Calculated properties

Bi2 Ge1 Te4 (No. 160), ultrathin sheet, 1-layer; r2SCAN+rVV10 (remark: doubtful); valence band maximum below the vacuum level 5.42 eV
Nb1 S6 Ta1 W1 (No. 8); PBE+D3(BJ) (remark: doubtful); DOS within ~0.2 eV of E_F 0.247 states/eV per atom
Hf2SSe2Te (Pm); r2SCAN+D3(BJ); DOS within ~0.4 eV of E_F 0.057 states/eV per atom
TaW3Ag (Cm), (010) surface, 9.1 Å film; PBEsol; nearest-neighbor distance averaged over all atoms 2.665 Å; film thickness (nucleus to nucleus) 7.203 Å; shortest interatomic distance 2.618 Å
ordered InAs0.6Sb0.4 (No. 8), point defect V(In)[0] (site 1 of 5), supercell size: 30 atoms, reference: pure elements; PBEsol; defect formation enthalpy ΔH_f 2.04 eV
GeBrI (P3m1), sheet, 2 layers; rev-vdW-DF2 (remark: doubtful); CBM depth below vacuum 3.87 eV
Al4P2AsSb (R3m), (11-20) surface, 10.1 Å film; revPBE; valence band maximum below the vacuum level 4.74 eV
rammelsbergite (NiAs2) (Pnnm), Pd substituting for Ni, 1 in 8; PET-OMat-S (machine-learned potential); substitution energy E_sub -0.01 eV
Al1 N3 Sc2(10-10) slab (No. 164), 8.1 Å thick; PBEsol; CBM depth below vacuum 3.20 eV
calcite-type gallium borate (No. 167); mBJ; calculated widest band gap in the vicinity of the Fermi level 6.278 eV; calculated energy gap between occupied and unoccupied states 6.278 eV
Al3 In2 N6 Sc1 (No. 8); PBE; ε(0) 11.3
orthorhombic MnP (Pnma), (001) surface, 8.8 Å film; PBEsol; magnetization M 0.89 μ_B/atom
ordered Zn0.5Hg0.5Te (No. 160); PBEsol+U; calculated band gap 0.00 eV
ordered InP0.5Sb0.5, (11-20) slab, around 8 Å in thickness, indices relative to the ordered structure's axes, outermost P exchanged for As; PBE (remark: doubtful); DOS within ~0.2 eV of E_F 0.448 states/eV per atom
Al1 As3 Ga3 Sb1 (No. 6), point defect Sb(i)[0], supercell size: 32 atoms; PBEsol; maximum host-atom displacement 1.555 Å
Ti3CoNi4Si4 (Pm), neutral Ni vacancy (site 4 of 4), 24-atom cell, from the pure elements; MACE-MPA-0 (machine-learned potential); defect formation enthalpy ΔH_f 2.25 eV
Ag1 In1(11-20) slab (No. 156), 9.8 Å thick; PBE; vacuum work function 3.88 eV
K2SnCl6 (P21/c), Cs substituting for K, 1 in 8; PBEsol; substitution energy E_sub -0.19 eV
ordered Sn0.5Ge0.5O2(010) slab (No. 65), 6.6 Å thick; PBE+D3(BJ); CBM depth below vacuum 6.41 eV
Cu2 La1 Si2(100) slab (No. 139), 4.1 Å thick; PBEsol; vacuum work function 3.80 eV
MgBe3O4 (Cm); PBEsol+D3(BJ) (remark: doubtful); harmonic mean of the directional hole effective masses 1.496 mₑ
RhCo (P-6m2); RPBE; magnetization M 1.25 μ_B/atom
Al1 Ga1 O3(10-11) slab (No. 148), 4.0 Å thick; optB88-vdW; valence band maximum below the vacuum level 6.49 eV
Ga2SeS (R3m), sheet, 1 layer; LDA (remark: doubtful); CBM depth below vacuum 4.09 eV
Cr1 Pt1 Se4 (No. 164), point defect Sb(Se) (next to 3 Cr), 1 out of 16; LDA (remark: doubtful: it includes the strain energy of another functional's geometry); substitution energy E_sub 0.78 eV
pyrite-type palladium diselenide(100) slab, 6.2 Å thick; LDA (remark: doubtful: it includes the strain energy of another functional's geometry); surface energy σ 0.48 J m⁻²
O9 Pb3 Sn1 Ti2 (No. 35), point defect Sn(Pb)[0] (site 2 of 2), supercell size: 30 atoms, reference: pure elements; PBE; defect formation enthalpy ΔH_f 0.08 eV
ordered NaBr0.75Cl0.25 (No. 123), point defect Xe(i)[0], biaxial ε_∥ = +1% on (001), 32 atoms/cell; PBEsol; maximum host-atom displacement 2.133 Å
Mg3As2 (P42/nmc), neutral As vacancy (site 1 of 3), 40-atom cell; PBEsol; mean radial shift ⟨Δr⟩ of the defect's first neighbours (negative if inward) -0.082 Å; maximum host-atom displacement 0.262 Å
ordered Cd0.5Hg0.5S(100) slab (No. 31), 4.2 Å thick; PBEsol; CBM depth below vacuum 4.02 eV
HfZrO4 (Pmmn), neutral Zr-on-Hf antisite, 48-atom cell; PBEsol; mean radial shift ⟨Δr⟩ of the defect's first neighbours (negative if inward) -0.003 Å; maximum host-atom displacement 0.016 Å
Ge1 Ni2 Pt2 Si3 (No. 6), point defect V(Pt)[0] (site 2 of 2), supercell size: 32 atoms; PBEsol; mean radial shift ⟨Δr⟩ of the defect's first neighbours (negative if inward) -0.067 Å; maximum host-atom displacement 0.207 Å